Computed values

## monoclinic hafnium oxide, Pd substitutional on Hf, charge +2, spin 1, about C1 symmetry, nucleus: Hf with 7 O at 2.02 to 2.28 Å, 4.11 Å from the atom with the most spin
PBEsol on HSE06 geometries results
remark: hardly checked against measurements for such a metal; the isotropic part lacks core polarization
isotropic ¹⁷⁷Hf hyperfine coupling a: -7.26 MHz
axial ¹⁷⁷Hf hyperfine coupling b (A∥ = a + 2b): -0.22 MHz

## θ-Al2O3 (C2/m), vacancy of O next to a vacancy of O, charge -1, spin 1/2, on the O site with 3 Al at a mean 1.83 Å and the O site with 3 Al at a mean 1.79 Å, about C1 symmetry, nucleus: Al with 3 O at 1.79 to 1.84 Å, 3.15 Å from the atom with the most spin
PBEsol on HSE06 geometries results
quadrupole coupling eQVzz/h of ²⁷Al: 11.3 MHz
net spin on the atom (in its Voronoi cell): 0.115 electrons

## amorphous indium gallium zinc oxide with an atomic ratio of In:Ga:Zn = 5:1:6, Zn atom (bonded to 5 O; to 4 O without the defect; 2.68 Å from the defect) at interstitial H (charge -1; as a hydroxyl; nearest metals In at 2.7 Å, Zn at 2.7 Å, Ga at 2.8 Å, Zn at 2.8 Å and Zn at 3.3 Å)
r²SCAN results
remark: not checked against measurements; a learned potential made the glass; it may ionize in a larger cell; metals trap two of the electrons, and in HSE06 such forms are almost never as stable as charge +1; without the cell's charged background, about 0.2 eV higher per unit of positive charge; with the core hole its sign may differ
initial-state Zn 1s binding-energy shift (relative to its element's mean in the defect-free film): -0.38 eV
initial-state Zn 1s binding-energy shift (relative to the same atom without the defect): -0.37 eV

## Zn(C2H5)2* → Zn(C2H5)* + C2H5* on molybdenum(110) with a preadsorbed acac layer of 2.3 acac per nm², 1.75 nm² cell, acac: acetylacetonate
harmonic transition-state theory on r²SCAN+rVV10//rev-vdW-DF2 results
remark: the same calculation in rev-vdW-DF2 missed its lab check on clean surfaces' barriers; the layer has a lower arrangement that the search missed; may be too fast, as any rise to the separated fragments isn't counted
log10 of the reaction probability per collision from the gas (300 °C, if the layer doesn't block it): 0.0

## bare (110)-oriented tungsten surface, C atom (in CH3; bonded to 3 H, and to 3 W of the surface) of the adsorbed product of the step NMe2* → NMe* + CH3* (earlier: NMe2 is adsorbed alone), adsorption density 0.88 nm⁻²
r²SCAN on r²SCAN+rVV10 geometries results
remark: the product may have lower forms
Bader charge of C (ground state): -0.58 e
Bader charge of C (with the core hole, counting its charge): -1.29 e
adsorbate's gain of Bader electrons with the core hole (which overstates the charge transfer): 0.62

## amorphous HfO2 on an amorphous In2O3 substrate, In atom (bonded to 5 O at 2.07 to 2.18 Å; 2.6 Å from the defect's centre; 2.4 Å into the amorphous In2O3 from the interface) at an O vacancy (charge +2; at the interface) in a stack
HSE results
remark: one small model of the interface; includes a wider rearrangement of the stack
intrinsic-atomic-orbital (IAO) charge of In (ground state): 1.20 e

## amorphous gallium-zinc oxide (5:1 Ga:Zn), O atom (neighbours Ga at 1.79 Å (which has 4 O), Ga at 1.93 Å (5 O), Zn at 2.00 Å (4 O)), quenched structure 8, no defects, broadening of 1 eV, energy axis shifted so the ZnO peak matches experiment
LAK with a full core hole on r²SCAN geometries results
remark: not checked against measurements; a learned potential made the glass
peak cross-section of the O K-edge absorption (1st of 4 peaks): 1.21 Mb
peak cross-section of the O K-edge absorption (2nd of 4 peaks): 0.94 Mb
peak cross-section of the O K-edge absorption (3rd of 4 peaks): 0.52 Mb
peak cross-section of the O K-edge absorption (4th of 4 peaks): 0.49 Mb

## adsorbate-free Ge(001)-(2×1) strained biaxially by −3.0% in the surface plane, neutral In atom on Ge's site, 1.20 nm² simulation cell
r²SCAN+rVV10 results
mean length of the In atom's bonds to the host (in the top atomic layer): 2.66 Å
mean length of the In atom's bonds to the host (in the second atomic layer): 2.66 Å
mean length of the In atom's bonds to the host (in the third atomic layer (between the dimer rows)): 2.58 Å
mean length of the In atom's bonds to the host (in the fourth atomic layer (between the dimer rows)): 2.56 Å
mean length of the In atom's bonds to the host (in the fourth atomic layer (under a dimer row)): 2.57 Å
mean length of the In atom's bonds to the host (in the sixth atomic layer): 2.54 Å

## TiO2 (anatase, 16 f.u.) with Ti partially replaced by 1 Sc and 1 P, most stable ordering identified (P1), optimized at zero stress, undistorted anatase axes labeled so that a ≤ b, single-domain state at 0 K and fixed strain
r²SCAN+rVV10 with PBEsol's Born charges and ε∞ results
remark: this method missed its lab check; the cell is polar, so this may be a frozen ferroelectric's response
mean static permittivity: 54.1
static permittivity along a: 70.4
static permittivity along b: 68.8
static permittivity along c: 23.2

## AlN(10-10) with 1 ML NH2 atop surface Al and 1 ML H atop surface N (one per site), band of the antisymmetric N-H stretch of NH2 bonded to Al and Hf (one mode per cell) at the reacting site before the step N-H* + N-Hf(NH2)3* → (N)2Hf(NH2)2* + NH3 (earlier: HfCl4 binds at N-H and loses Cl as HCl, then NH3 replaces the grafted group's Cl with NH2, releasing HCl (three times)), slab model with a cell area of 0.9 nm²
r²SCAN+rVV10 results
harmonic wavenumber: 3504 cm-1
anharmonic wavenumber (Morse estimate): 3345 cm-1
harmonic wavenumber with D in place of H: 2575 cm-1

## amorphous indium-gallium oxide (1:5 In:Ga), O atom (bonded to 1 In and 2 Ga; 2.90 Å from the defect) at an O vacancy (charge +2; the missing O was bonded to 3 Ga; nearest metals Ga at 1.7 Å, Ga at 2.1 Å, Ga at 2.2 Å, Ga at 2.5 Å and Ga at 3.3 Å)
r²SCAN results
remark: such values missed their lab check; a learned potential made the glass
quadrupole coupling C_Q of ¹⁷O: 5.57 MHz
field-gradient asymmetry η: 0.77

## AlI4 on Al-terminated D0₂₃-ZrAl3(110)
RPBE//rev-vdW-DF2 results
remark: the same calculation in rev-vdW-DF2 missed its lab check; some starts fell apart, so it may be short-lived
formation energy (against Al(s), HI(g) and H2(g)): -4.70 eV

## otherwise H-covered Si(110), band of the Si-H stretch of SiH bonded to three Si (2 modes per cell) beside the reacting site before the step PH3(g) → PH2* + H* (at two bonded surface atoms (bare Si and bare Si)), 1.3 nm² cell
rev-vdW-DF2 results
remark: not checked against measurements
infrared intensity (per cell, field normal to the surface): 20 km/mol

## C (Fd-3m), Be on C's site next to a vacancy of C, in its lowest form at each charge
HSEsol results
relaxation volume (charge 0): 0.0 Å³
slope of the formation energy with tensile biaxial strain in the (001) plane (charge 0): -1 meV/%
slope of the formation energy with tensile strain under uniaxial stress along [110] (charge 0, minimum over orientations): -88 meV/%
slope of the formation energy with tensile strain under uniaxial stress along [110] (charge 0, maximum over orientations): 87 meV/%

## amorphous indium-zinc oxide (2:1 In:Zn), O atom (bonded to 3 In; to 3 In and 1 Zn without the defect; 2.81 Å from the defect) at interstitial H (charge -1; as a hydroxyl; nearest metals Zn at 2.5 Å, Zn at 2.6 Å, Zn at 2.6 Å, In at 2.7 Å and In at 2.8 Å)
r²SCAN results
remark: such values missed their lab check; a learned potential made the glass; it may ionize in a larger cell; metals trap two of the electrons, and in HSE06 such forms are almost never as stable as charge +1
quadrupole coupling C_Q of ¹⁷O: 1.95 MHz
field-gradient asymmetry η: 0.16

## isolated Ti atom on substrate-free 1T-ZrS2 single layer with a cross-layer S vacancy pair on nearest-neighbour top and bottom sites
RPBE on r²SCAN+rVV10 geometries results
remark: not checked against measurements; the empty opening is metastable; assumes that the spin changes freely
barrier to pass through the sheet from where it lands: 1.30 eV

## O-site F dopant in low-density a-InGaZnO4 (5.53 g/cc), 3-fold O site, pre-defect distances 1.81/1.90 Å to Ga and 2.14 Å to In
HSE06 (relaxed in HSE06) results
remark: a learned potential made the glass; not checked against measurements; one site in one model
Fermi level, counted upwards from the conduction band minimum, at which the ion takes two electrons and parts into a neutral O vacancy and a distant ion (charge +1): 0.26 eV

## CoSi2 (cobalt disilicide) (Fm-3m), cleavage fracture on (211) planes, cubic fluorite phase
r²SCAN results
remark: this method missed its lab check; leaves out plastic flow and lattice trapping
Griffith mode-I fracture toughness (lowest over the crack front's directions): 0.98 MPa m^0.5
Griffith mode-I fracture toughness (highest over the crack front's directions): 1.01 MPa m^0.5

## intermediate of the gas-phase ligand exchange Cu(P(CH3)3)Cp + AlCl3 → Cu(P(CH3)3)Cl + AlCpCl2, S = 0, new bonds formed and old bonds not yet broken
ωB97X-D3(BJ) results
Al-C distance (bond that the reaction forms): 2.04 Å
Al-C Mayer bond order (bond that the reaction forms): 0.91

## NbSi2 (P6222), free-standing 1.1 nm thick (0001) film, 5 atomic layers
PBEsol + non-self-consistent spin-orbit coupling on rescaled r²SCAN geometries results
density of states at the Fermi level: 0.902 states/(eV atom)

## wurtzite Al0.67Sc0.33N(0001) capacitor with short-circuited Pt(111) electrodes, 8 cation planes thick, ordered alloy (minority cations in zigzag chains), epitaxially strained fcc Pt, ideally abrupt interfaces, single polar domain, Nb as the top electrode's first atomic plane, P down, away from the top interface
TASK on r²SCAN+rVV10 geometries results
remark: not checked against measurements; an electrode reconstructed
shift of the top interface's electron barrier from the unmodified interface's: -1.23 eV

## reaction SiH3N(CH3)2* → SiH2N(CH3)2* + H* on Si-terminated C54-TiSi2(111) precovered with 3.9 (Cp) per nm², periodic surface cell of 1.82 square nanometres
rev-vdW-DF2 results
remark: this method missed its lab check on clean surfaces' barriers; it may split as it lands; the layer has a lower arrangement that the search missed; getting through the layer probably has a higher barrier
activation barrier from the adsorbed reactant: 0.60 eV

## amorphous Ga2O3, O atom (bonded to 3 Ga; 4.00 Å from the defect) (the lower in coupling of 2 such) at interstitial H (charge -1; as a hydroxyl; nearest metals Ga at 2.4 Å, Ga at 2.6 Å, Ga at 3.0 Å, Ga at 3.4 Å and Ga at 3.4 Å)
r²SCAN results
remark: such values missed their lab check; a learned potential made the glass; metals trap two of the electrons; includes a lasting rearrangement of the glass
quadrupole coupling C_Q of ¹⁷O: 6.03 MHz
field-gradient asymmetry η: 0.14

## wurtzite CdS (P63mc), Pt on Cd's site, in the growth that favours it most, with chemical potentials relative to the elements of -0.74 eV for Pt and -1.28 eV for Cd
r²SCAN+rVV10 with HSE06 band edges results
remark: an unsure finite-size correction; not checked against measurements
formation energy with Fermi level at valence band top (charge +3): 1.95 eV